La5In3 (P63/mcm); DFT-PBE; lowest optical phonon at the zone centre (negative if imaginary): -78.65 cm⁻¹
tetragonal Cu2CdTiS4 (I-42m, tetragonal); DFT-PBE; lowest optical phonon at the zone centre (negative if imaginary): 60.18 cm⁻¹
tetragonal Hg2HfSe4 (I-4, tetragonal); PET-OMAD-S (machine-learned potential); lowest optical phonon at the zone centre (negative if imaginary): 28.88 cm⁻¹
Al2AsSb (P-4m2), on the lattice of Ga2AsSb; DFT-PBEsol; lowest optical phonon at the zone centre (negative if imaginary): 72.83 cm⁻¹
3R-molybdenum(IV) selenide, -2% biaxial strain in the (0001) plane; PBE+D3(BJ); lowest optical phonon at the zone centre (negative if imaginary): 169.9 cm⁻¹
rhombohedral indium(II) selenide, -2% uniaxial strain along [0001]; PBE+D3(BJ); lowest optical phonon at the zone centre (negative if imaginary): 40.01 cm⁻¹
tetragonal ordered Hf0.5Zr0.25Ti0.25O2 (P-4m2, tetragonal), +1.6% biaxial strain in the (001) plane; DFT (LDA); lowest optical phonon at the zone centre (negative if imaginary): -188.5 cm⁻¹; mean electronic relative permittivity: 4.883
rhombohedral BaMgSe2 (R-3m, rhombohedral), at 2 GPa; DFT-PBE; lowest optical phonon at the zone centre (negative if imaginary): 95.79 cm⁻¹
tetragonal GaNbO4 (gallium orthoniobate) (P-4m2, tetragonal); DFT-PBEsol; lowest optical phonon at the zone centre (negative if imaginary): 91.84 cm⁻¹
half-Heusler ZrCoBi, -1% uniaxial strain along [001]; DFT-PBE; lowest optical phonon at the zone centre (negative if imaginary): 170.2 cm⁻¹
tetragonal ordered In0.25Ga0.5Al0.25As (P-4m2, tetragonal), -1.2% uniaxial strain along [100]; PET-OMAD-S+D3(BJ) (machine-learned potential); lowest optical phonon at the zone centre (negative if imaginary): 45.88 cm⁻¹
Li2CdZnF6 (R3); DFT-PBEsol; lowest optical phonon at the zone centre (negative if imaginary): 120.2 cm⁻¹; mean electronic relative permittivity: 2.465
TiZr2TaSi4 (Pmm2); PET-OMAD-S (machine-learned potential); lowest optical phonon at the zone centre (negative if imaginary): -68.63 cm⁻¹
triclinic Zr7As4O8 (P-1, triclinic); SevenNet-l3i5 (machine-learned potential) (remark: doubtful: it relaxed to a cell whose proportions differ from the given one's by over 8%); lowest optical phonon at the zone centre (negative if imaginary): 42.31 cm⁻¹
tetragonal GaSb (gallium(III) antimonide) (I-4m2, tetragonal), -2.25% uniaxial strain along [110]; DFT-PBEsol; lowest optical phonon at the zone centre (negative if imaginary): 56.00 cm⁻¹
rhombohedral CdCl2 (cadmium dichloride) (R-3m, rhombohedral), +1.5% shear strain between [0001] and [1-100]; MACE-MPA-0+D3(BJ) (machine-learned potential); lowest optical phonon at the zone centre (negative if imaginary): 119.1 cm⁻¹
cubic sodium tetraselenoantimonate; MACE-MPA-0 (machine-learned potential); lowest optical phonon at the zone centre (negative if imaginary): 57.65 cm⁻¹
tetragonal ScBiO2S (I4mm, tetragonal); DFT-PBEsol; lowest optical phonon at the zone centre (negative if imaginary): 53.22 cm⁻¹
rhombohedral ZnHfP2 (R3m, rhombohedral), at 1 GPa; PET-MAD-S 1.6 (machine-learned potential); lowest optical phonon at the zone centre (negative if imaginary): 48.09 cm⁻¹
h-boron nitride, +0.75% biaxial strain in the (0001) plane; DFT (LDA); lowest optical phonon at the zone centre (negative if imaginary): 43.13 cm⁻¹
trigonal ordered Sn0.125Si0.875C (P3m1, trigonal), -1% uniaxial strain along [0001]; DFT-PBEsol; lowest optical phonon at the zone centre (negative if imaginary): 77.18 cm⁻¹; mean electronic relative permittivity: 7.510; long-wavelength refractive index (mean over directions): 2.740; birefringence (extraordinary less ordinary index): 0.075
rhombohedral BaAl2SnO6 (R32, rhombohedral); MACE-MPA-0 (machine-learned potential); lowest optical phonon at the zone centre (negative if imaginary): -210.0 cm⁻¹
Ca2Ti2MnO8 (C2/m), -1% biaxial strain in the (001) plane; PET-OMat-S (machine-learned potential); lowest optical phonon at the zone centre (negative if imaginary): 99.40 cm⁻¹
rhombohedral ordered Cs2Hf0.5Ti0.5Cl6 (R-3m, rhombohedral); PET-OMat-S (machine-learned potential); lowest optical phonon at the zone centre (negative if imaginary): 19.83 cm⁻¹